First-principles data

Formula, Symmetry, Functional, Ge NQCC (absolute value) [MHz], Frequency of the uppermost Ge NQR line [MHz]
Y2RuGe, Amm2, r²SCAN, 5.89, 0.928